Computed values

1. monoclinic PtSnS3Se [Cm, No. 8], +3% [001] uniaxial strain: MACE-MPA-0+D3(BJ) (machine-learned potential) average volume per atom 21.4 Å^3/atom